DFT results

| crystal | symmetry | theory | result |
|---|---|---|---|
| Cs4 Pa1 S8 Y3 | R-3m, rhombohedral | hybrid DFT (HSE06) | computed bandgap 0.00 eV |
| As2 Be1 Ga1 K1 | C2/m, monoclinic | DFT (r2SCAN) | electron effective mass along b 0.12 m_e; electron effective mass along [101] 0.69 m_e; electron effective mass along a direction 17° from [10−1] 1.1 m_e |
| Fe1 Ir2 Ni5 | Pbam, orthorhombic | DFT (r2SCAN) | magnetic moment 1.04 μB per atom |
| Cs2 Hf1 Li2 Te4 | C222, orthorhombic | r2SCAN+rVV10 | hole effective mass along b 0.62 m_e; hole mass parallel to the c-axis 0.77 m_e; effective mass of holes in the a direction 1.0 m_e |
| Ba2HfSeS3 | Immm | r2SCAN+rVV10 | single-crystal elastic constant C44 22.4 GPa; single-crystal elastic constant C55 21.9 GPa; single-crystal elastic constant C66 24.3 GPa |
| TiRh2Cu | P4/mmm | DFT (r2SCAN) | single-crystal elastic constant C11 311 GPa; single-crystal elastic constant C12 157 GPa; single-crystal elastic constant C13 191 GPa; single-crystal elastic constant C33 284 GPa; single-crystal elastic constant C44 118 GPa; single-crystal elastic constant C66 116 GPa |
| Li1 P1 Pb1 | R-3m, rhombohedral | r2SCAN with spin–orbit coupling | spin-splitting energy ΔE (VB) 0.00 meV; linear spin-splitting coefficient for holes 0.00 eV Å; spin splitting Δ_CB 0.00 meV; conduction band spin splitting parameter α_c 0.00 eV Å |
| CoVI6 | C2/m | r2SCAN+U+rVV10 | DOS(E_F) (with SOC) 0.69 per eV per atom |
| Cr1 Ge1 | P213, cubic | DFT (r2SCAN) | magnitude of e²qQ/h at the Ge site 42.4 MHz; highest NQR transition frequency for Ge 6.95 MHz |
| Sr2CeCrO6 | P21/c | r2SCAN+U | mean local plus induced spin moment per Cr atom 2 μ_B |
| Ba2 S4 Ta1 | I4/mmm, tetragonal | r2SCAN+rVV10 | Ba 5d contribution to N(E_F) in states per eV per Ba atom 0.092; Ta 5d contribution to N(E_F) in states per eV per Ta atom 1.25; S 3p contribution to N(E_F) in states per eV per S atom 0.10 |
| Co6 Fe6 Y1 | Immm, orthorhombic | DFT (r2SCAN) | mean atomic volume 12.7 Å3/atom |